Calculated properties

Compound	System	Method	Remark	Result
amorphous In-Ga-Zn oxide (In:Ga:Zn = 10:1:1)	O atom (bonded to 4 In at 2.09 to 2.33 Å), defect-free, quenched sample 5	DFT (r2SCAN)	such values missed their lab check; a learned potential made the glass	¹⁷O quadrupole coupling C_Q (eQV_zz/h) -2.28 MHz; quadrupolar asymmetry parameter ηQ 0.83
indium gallium oxide (amorphous, 1 In per 5 Ga)	O atom (bonded to 1 In and 2 Ga; 3.97 Å from the defect) at interstitial H (charge +1; as a hydroxyl; nearest metals Ga at 2.4 Å, Ga at 2.5 Å, In at 2.5 Å, Ga at 2.7 Å and Ga at 3.3 Å)	HSE06 on r²SCAN geometries	such values missed their lab check; a learned potential made the glass	¹⁷O quadrupole coupling C_Q (eQV_zz/h) 6.23 MHz
amorphous In-Ga-Zn oxide (In:Ga:Zn = 4:1:1)	O atom (bonded to 3 In; 3.69 Å from the defect) at an O vacancy with one H 4.1 Å away (charge -1; as H on metal; the missing O was bonded to 3 In and 1 Ga; the metals nearest to the vacant site are In at 1.6 Å, In at 1.7 Å, In at 2.5 Å, In at 3.3 Å and In at 3.4 Å)	HSE06 on r²SCAN geometries	such values missed their lab check; a learned potential made the glass; it may ionize in a larger cell; metals trap two of the electrons, and in HSE06 such forms are almost never as stable as charge +1	¹⁷O quadrupole coupling C_Q (eQV_zz/h) 6.12 MHz
gallium zinc oxide (amorphous, 5 Ga per 1 Zn)	O atom (bonded to 3 Ga; 2.08 Å from the defect) at an O vacancy (charge 0; the missing O was bonded to 3 Ga; nearest metals Ga at 1.5 Å, Ga at 1.5 Å, Ga at 2.0 Å, Ga at 3.2 Å and Zn at 3.3 Å)	DFT (r2SCAN)	such values missed their lab check; a learned potential made the glass	¹⁷O quadrupole coupling C_Q (eQV_zz/h) 2.43 MHz; quadrupolar asymmetry parameter ηQ 0.60
In2O3 in the amorphous state	O atom (bonded to 3 In; 2.89 Å from the defect) at interstitial H (charge -1; as a hydroxyl; nearest metals In at 2.6 Å, In at 2.7 Å, In at 2.7 Å, In at 2.9 Å and In at 3.5 Å)	LAK on r²SCAN geometries	such values missed their lab check; a learned potential made the glass; it may ionize in a larger cell; metals trap two of the electrons, and in HSE06 such forms are almost never as stable as charge +1; includes a lasting rearrangement of the glass	¹⁷O quadrupole coupling C_Q (eQV_zz/h) 4.92 MHz
indium gallium oxide (amorphous, 3 In per 1 Ga)	O atom (bonded to 3 In and 1 Ga; 2.59 Å from the defect) at interstitial H (charge -1; as H on metal; nearest metals In at 1.8 Å, In at 2.3 Å, Ga at 2.4 Å, Ga at 2.6 Å and Ga at 2.9 Å)	DFT (r2SCAN)	such values missed their lab check; a learned potential made the glass; it may ionize in a larger cell; usually not the lowest form at this charge	¹⁷O quadrupole coupling C_Q (eQV_zz/h) -2.13 MHz; quadrupolar asymmetry parameter ηQ 0.73
gallium zinc oxide (amorphous, 1 Ga per 5 Zn)	O atom (bonded to 1 Ga and 3 Zn; 2.66 Å from the defect) at an O vacancy (charge +2; the missing O was bonded to 1 Ga and 3 Zn; nearest metals Ga at 2.0 Å, Zn at 2.1 Å, Zn at 2.6 Å, Zn at 2.7 Å and Ga at 3.2 Å)	HSE06 on r²SCAN geometries	such values missed their lab check; a learned potential made the glass	¹⁷O quadrupole coupling C_Q (eQV_zz/h) 3.19 MHz
amorphous In-Zn oxide (In:Zn = 5:1)	O atom (bonded to 3 In; 3.06 Å from the defect) at interstitial H (charge -1; as H on metal; nearest metals In at 1.8 Å, In at 2.2 Å, In at 2.8 Å, In at 3.0 Å and In at 3.3 Å)	HSE06 on r²SCAN geometries	such values missed their lab check; a learned potential made the glass; the structure isn't a minimum in HSE06; usually not the lowest form at this charge	¹⁷O quadrupole coupling C_Q (eQV_zz/h) 4.33 MHz
gallium zinc oxide (amorphous, 1 Ga per 1 Zn)	O atom (bonded to 1 Ga and 2 Zn; 2.83 Å from the defect) at an O vacancy holding one H (charge +1; as H on metal; the missing O was bonded to 2 Ga and 1 Zn; nearest metals Ga at 1.8 Å, Ga at 1.9 Å, Zn at 2.6 Å, Zn at 2.9 Å and Ga at 3.3 Å)	DFT (r2SCAN)	such values missed their lab check; a learned potential made the glass; the sign means little, as η is near 1	¹⁷O quadrupole coupling C_Q (eQV_zz/h) 3.91 MHz; quadrupolar asymmetry parameter ηQ 0.95
amorphous In-Ga-Zn oxide (In:Ga:Zn = 3:1:1)	O atom (bonded to 3 In; 2.84 Å from the defect) at an O vacancy (charge 0; the missing O was bonded to 4 In; nearest metals In at 1.9 Å, In at 2.3 Å, In at 2.6 Å, In at 2.6 Å and In at 2.8 Å)	HSE06 on r²SCAN geometries	such values missed their lab check; a learned potential made the glass; it may ionize in a larger cell	¹⁷O quadrupole coupling C_Q (eQV_zz/h) 6.01 MHz
amorphous In-Ga-Zn oxide (In:Ga:Zn = 3:2:1)	O atom (bonded to 1 In, 1 Ga and 1 Zn; 3.86 Å from the defect) at interstitial H (charge -1; as a hydroxyl; nearest metals Ga at 2.3 Å, Ga at 2.6 Å, Zn at 2.6 Å, Ga at 2.7 Å and In at 2.9 Å)	DFT (r2SCAN)	such values missed their lab check; a learned potential made the glass; it may ionize in a larger cell; metals trap two of the electrons, and in HSE06 such forms are almost never as stable as charge +1	¹⁷O quadrupole coupling C_Q (eQV_zz/h) 5.59 MHz; quadrupolar asymmetry parameter ηQ 0.40
indium zinc oxide (amorphous, 1 In per 2 Zn)	O atom (bonded to 2 In and 2 Zn; 3.10 Å from the defect) at an O vacancy (charge +2; the missing O was bonded to 2 In and 2 Zn; nearest metals Zn at 2.1 Å, Zn at 2.3 Å, In at 2.4 Å, In at 2.4 Å and Zn at 2.8 Å)	LAK on r²SCAN geometries	such values missed their lab check; a learned potential made the glass; includes a lasting rearrangement of the glass	¹⁷O quadrupole coupling C_Q (eQV_zz/h) -3.16 MHz
amorphous In-Ga-Zn oxide (In:Ga:Zn = 1:4:1)	O atom (bonded to 1 In, 1 Ga and 1 Zn; 3.29 Å from the defect) at interstitial H (charge -1; as H on metal; nearest metals Zn at 1.7 Å, Zn at 1.7 Å, Ga at 2.6 Å, Ga at 3.1 Å and In at 3.3 Å)	HSE06 on r²SCAN geometries	such values missed their lab check; a learned potential made the glass; usually not the lowest form at this charge	¹⁷O quadrupole coupling C_Q (eQV_zz/h) 3.82 MHz
gallium zinc oxide (amorphous, 1 Ga per 2 Zn)	O atom (bonded to 2 Ga and 2 Zn; 2.84 Å from the defect) at an O vacancy holding two H (charge 0; as two H on metals; the missing O was bonded to 2 Ga and 1 Zn; nearest metals Zn at 1.7 Å, Ga at 2.3 Å, Ga at 2.3 Å, Zn at 3.4 Å and Ga at 3.4 Å)	HSE06 on r²SCAN geometries	such values missed their lab check; a learned potential made the glass	¹⁷O quadrupole coupling C_Q (eQV_zz/h) 2.50 MHz
amorphous InGaZnO_x (In/Ga/Zn molar ratio 2/1/3)	O atom (bonded to 2 In and 2 Zn; 2.73 Å from the defect) at interstitial H (charge -1; as H on metal; nearest metals Zn at 1.9 Å, In at 1.9 Å, Zn at 2.1 Å, Zn at 2.2 Å and In at 3.4 Å)	LAK on r²SCAN geometries	such values missed their lab check; a learned potential made the glass; usually not the lowest form at this charge; includes a lasting rearrangement of the glass	¹⁷O quadrupole coupling C_Q (eQV_zz/h) -2.67 MHz
indium gallium oxide (amorphous, 1 In per 1 Ga)	O atom (bonded to 3 Ga; 3.07 Å from the defect) at an O vacancy (charge +2; the missing O was bonded to 3 Ga; nearest metals Ga at 2.2 Å, Ga at 2.2 Å, Ga at 2.8 Å, Ga at 2.9 Å and Ga at 3.5 Å)	LAK on r²SCAN geometries	such values missed their lab check; a learned potential made the glass	¹⁷O quadrupole coupling C_Q (eQV_zz/h) 5.86 MHz